Simulation summary

ωB97M-V//ωB97X-D3(BJ) gives gaseous SiI3⁺ (cation of: triiodosilyl radical) a ground-state spin multiplicity of 1.
rev-vdW-DF2 on r²SCAN+rVV10 geometries predicts that the reaction Hf-O + HF → Hf-F + H-O of one molecule with one Hf-O bond in amorphous HfO2 (at one 2.01 Å bond picked as typical, with the attacked Hf bonded to 5 O, and the leaving O to 3 Hf at angles of 104° and 137° to the bond) (remark: the same calculation in r2SCAN+rVV10 missed its lab check on reaction energies; a learned potential made the glass; other bonds change too; the search is unsure in glasses with a metal; the molecule splits at another bond first; the attacked bond doesn't fully break) has a reaction energy (from the free gas and the empty glass, negative if favourable) of 0.07 eV.
PBE0-D3(BJ)/SMD//B3LYP-D4 predicts that the reaction of the silicon oxynitride model cluster Si(NH2)2(OH)-OSiH3 with aqueous HF2⁻ to break the Si–O bond (3 additional explicit water molecules, 1 M etchant, associative mechanism) (remark: this method missed its lab check; the change with temperature is unreliable; probably overstates the barrier, as another protonated group would leave first) has a log10 of the Eyring rate per bond in s⁻¹ (80 °C, 1 mol/L of etchant) of 1.6.
harmonic transition-state theory on optB88-vdW//rev-vdW-DF2 gives the reaction O3* → O2* + O* on Rh(111) precovered with 9.9 O per nm² (1.01 nm² cell) (remark: the same calculation in rev-vdW-DF2 missed its lab check on clean surfaces' barriers; the layer rearranges into a higher form than its reference, and a lower one may exist; it may split as it lands; the saddle has no imaginary mode on a rigid slab; the search may have missed a lower arrangement of the layer) a log10 of the forward rate constant in s⁻¹ (200 °C) of 10.9, a log10 of the forward rate constant in s⁻¹ (300 °C) of 11.2 and a log10 of the forward rate constant in s⁻¹ (400 °C) of 11.4.